Q: What does r²SCAN give for rock-salt nickel hydride?
A: The r2SCAN electron-phonon resistivity at room temperature in the lowest-resistivity direction is 5.06 micro-ohm cm.

Q: What does HSE give for KHoTi2O6 in Pbcm (remark: 4f levels left out)?
A: The calculated band gap Eg is 4.19 eV.

Task: estimate the r²SCAN result for Li3In in P4/mmm.
Answer: average volume per atom 18.6 Å^3/atom

Q: What does GGA-PBE give for ScZr3Cd4 in I4/mmm?
A: The crystallographic density Dx is 7.29 g/cm^3, the formation energy with respect to competing phases is 51 meV atom⁻¹, the cohesive energy is 3.33 eV per atom and the total density of states (TDOS) at EF is 1.00 per eV per atom.

Q: What does r²SCAN, of the electrons alone, at long wavelengths give for Li2Cu2ZrS4 in C2/m?
A: The refractive index n is 2.861 and the Δn is 0.630.

Task: estimate the r²SCAN result for Sc3SnC in Pm-3m.
Answer: average volume per atom 18.5 Å^3/atom

Task: estimate the r²SCAN result for CaPdPtGe2 in I-4m2.
Answer: average volume per atom 18.8 Å^3/atom

Task: estimate the r²SCAN, of the electrons alone, at long wavelengths result for K2Pb2O3 in I213.
Answer: refractive index n 2.166 and Δn 0.000

Q: What does r²SCAN+rVV10 give for KTlCl2 in Fm-3m?
A: The low-frequency dielectric constant is 16.0.

Task: estimate the r²SCAN result for La2SeF4 in R-3m.
Answer: crystallographic density Dx 6.10 g/cm^3, formation energy with respect to competing phases -17 meV atom⁻¹ and cohesive energy 6.01 eV per atom

Task: estimate the r²SCAN, harmonic result for TaPdAu in Pnma (element: Au).
Answer: one-dimensional root-mean-square displacement of gold at 298 K from r2SCAN 0.064 Å

Q: What does PBEsol, harmonic give for LuNbC2 in R-3m?
A: The PBEsol frequency of the lowest zone-center optical mode (imaginary given as negative) is 151 cm⁻¹, the GGA-PBEsol frequency of the top Gamma-point phonon excluding the LO shift is 670 cm⁻¹, the minimum phonon wavenumber over wave vectors that double the unit cell (DFT-PBEsol, negative when imaginary) is 108 cm⁻¹, the PBEsol minimum phonon frequency ω_min (negative if imaginary, otherwise set to 0) is 0 cm⁻¹, the maximum lattice vibrational frequency at the PBEsol level is 670 cm⁻¹ and the mean vibrational frequency calculated with the PBEsol functional is 361 cm⁻¹.

Q: What does r²SCAN give for LiBaP in P4/nmm?
A: The magnetic moment per atom is 0.00 μB/atom.

Q: What does r²SCAN give for SrMg4Se5 in Imm2?
A: The modulus of rigidity is 13 GPa and the modulus of elasticity in tension is 37 GPa.

Task: estimate the r²SCAN+rVV10 result for GeNb3S6 in P63/mcm.
Answer: ωp,mid/ωp,max (principal values) 1

Task: estimate the r²SCAN, of the electrons alone, at long wavelengths result for KAgSe in P4/nmm.
Answer: Δn 0.252 and refractive index n 2.349